Crystal, Symmetry, Theory, Mean Bader basin volume (Ba) [Å³], Mean Bader basin volume (Rh) [Å³], Mean Bader basin volume (Pd) [Å³], Mean Bader basin volume (Pt) [Å³]
Ba8RhPdPt2, Cmmm, r2SCAN meta-GGA, 41.1, 47.1, 47.5, 47.5